Simulation summary

H + NbCl5 → HCl + NbCl4 (abstraction, gas phase)
functional: ωB97X-D3(BJ)
ΔrS(298 K, 1 bar): 57.8 J/(mol K)
reaction zero-point energy change ΔE_ZPE: 13.0 kJ mol⁻¹

gas-phase oxidative-addition pathway from Ru(CO)3 + CH3CH2I to Ru(C2H5)I(CO)3
functional: ωB97X-D3(BJ)
ΔrS(298 K, 1 bar): -181.0 J/(mol K)
reaction zero-point energy change ΔE_ZPE: 5.5 kJ mol⁻¹

gas-phase oxidative addition Ir(EtCp) + H2O → IrH(EtCp)(OH)
functional: ωB97X-D3(BJ)
ΔrS(298 K, 1 bar): -175.9 J/(mol K)
reaction zero-point energy change ΔE_ZPE: 9.2 kJ mol⁻¹

vapor-phase ligand metathesis of Si(OCH3)4 with Si2H6 giving SiH(OCH3)3 and CH3OSiH2SiH3
functional: ωB97X-D3(BJ)
ΔrS(298 K, 1 bar): 35.0 J/(mol K)
reaction zero-point energy change ΔE_ZPE: 1.6 kJ mol⁻¹

gas-phase reaction Hf(CH3)2Cp2 + Si(OH)2(OSiH3)2 → Hf(OSi(OH)(OSiH3)2)(CH3)Cp2 + CH4, second reactant: a molecular model of a geminal silanol; surface modeled: silica
functional: ωB97X-D3(BJ)
ΔrS(298 K, 1 bar): -73.8 J/(mol K)
reaction zero-point energy change ΔE_ZPE: 3.6 kJ mol⁻¹

gas-phase protolysis Ni(tmeda)Cl2 + HCOOH → Ni(tmeda)(HCOO)Cl + HCl, tmeda: tetramethylethylenediamine
functional: ωB97X-D3(BJ) (ωB97X-V for some structures)
ΔrS(298 K, 1 bar): -26.7 J/(mol K)
reaction zero-point energy change ΔE_ZPE: -14.2 kJ mol⁻¹

the gas-phase reaction MoOF4 + cyclo[NHSiH2NHSiH2] → MoO(NHSiH2NHSiH2F)F3, second reactant: a molecular model of a silazane ring of two Si; surface modeled: silicon nitride
functional: ωB97X-D3(BJ)
remark: the new group bends back onto the metal, which a surface may not allow; a structure keeps a stray imaginary mode
ΔrS(298 K, 1 bar): -158.9 J/(mol K)
reaction zero-point energy change ΔE_ZPE: 8.3 kJ mol⁻¹

the gas-phase oxidative addition Ru(tmm)(CO)2 + SiH2Cl2 → Ru(SiH2Cl)(tmm)Cl(CO)2, tmm: trimethylenemethane
functional: ωB97X-D3(BJ)
ΔrS(298 K, 1 bar): -184.2 J/(mol K)
reaction zero-point energy change ΔE_ZPE: 7.0 kJ mol⁻¹

the gas-phase oxygen transfer WOCl4 + CO → WCl4 + CO2
functional: ωB97X-D3(BJ)
ΔrS(298 K, 1 bar): 12.1 J/(mol K)
reaction zero-point energy change ΔE_ZPE: 6.2 kJ mol⁻¹

gas-phase protolysis WOCl4 + (CH3)3CNH2 → WO((CH3)3CNH)Cl3 + HCl
functional: ωB97X-D3(BJ)
ΔrS(298 K, 1 bar): -29.2 J/(mol K)
reaction zero-point energy change ΔE_ZPE: -11.4 kJ mol⁻¹

gas-phase oxidative addition Mo(CH2CHCH2)Cp(CO) + NH3 → MoH(CH2CHCH2)(NH2)Cp(CO)
functional: ωB97X-D3(BJ)
ΔrS(298 K, 1 bar): -158.1 J/(mol K)
reaction zero-point energy change ΔE_ZPE: 3.4 kJ mol⁻¹

gas-phase silylation Ir(Me-amd)(CO)2 + SiH4 → Ir(SiH3)(CO)2 + HMe-amd, HMe-amd: N,N'-dimethylacetamidine, Me-amd: N,N'-dimethylacetamidinate
functional: ωB97X-D3(BJ)
ΔrS(298 K, 1 bar): 45.1 J/(mol K)
reaction zero-point energy change ΔE_ZPE: 9.5 kJ mol⁻¹